Q: What does PET-OMat-S (machine-learned potential) give for NbVS$_4$(010) surface (space group Cmmm, orthorhombic) (4.1 Å thick)?
A: The γ$_{surf}$ is 0.4 J/m2.

Q: What does PBE+D3(BJ) give for Sb2S3 (space group C2/m)?
A: The cell length a is 14.02 angstrom, the unit-cell parameter b is 3.796 angstrom and the unit cell dimension c is 9.003 angstrom.

Q: What does PET-OMat-S (machine-learned potential) give for the (010) surface of SnGe2STe2 (space group Cm) (4.2 Å film)?
A: The γ$_{surf}$ is 0.2 J/m2.

Task: estimate the SCC-DFTB (tight binding) result for Ag(001) surface (18.2 Å thick).
Answer: mean density of states in a window of roughly ±0.2 eV centred on E$_F$ 0.325 states/eV per atom